DFT results

cadmium silicon diphosphide (CdSiP<sub>2</sub>) (space group I-42d), (110) surface plane, film 6.0 angstroms in thickness | r²SCAN | surface energy: 0.8 J/m2
HfTa<sub>5</sub>Mo<sub>4</sub>(101) surface (space group P4/mmm), film 12.6 angstroms in thickness | PBEsol | surface energy: 3.1 J/m2
caesium calcium iodide (CsCaI<sub>3</sub>) (space group R-3c), (10-10) surface plane, film 5.0 angstroms in thickness | PET-OMat-S (machine-learned potential) | surface energy: 0.1 J/m2
ordered AlP<sub>0.8</sub>Sb<sub>0.2</sub>(010) surface (space group Cm), film 7.9 angstroms in thickness | r²SCAN | surface energy: 0.9 J/m2
Ti<sub>3</sub>GeC(110) surface (space group Cmcm), film 9.1 angstroms in thickness | HSEsol (remark: doubtful: it includes the strain energy of another functional's geometry) | surface energy: 2.9 J/m2
MoCoGe4 (space group Pmc21), (010) surface, 16.1 Å film | r²SCAN (remark: doubtful: the cells may differ in a second way, such as a distortion that only some of them made, so their differences needn't come from the stated change) | surface energy: 1.9 J/m2
Sc<sub>3</sub>ZnAl<sub>3</sub>Si<sub>2</sub>(10-10) surface (space group P-62m), film 17.4 angstroms in thickness | HSE06 (remark: doubtful: it includes the strain energy of another functional's geometry) | surface energy: 1.3 J/m2
La3FeGa3Ge2 (space group P-62m), (10-10) surface, 12.3 Å film | PET-OMat-S (machine-learned potential) | surface energy: 0.7 J/m2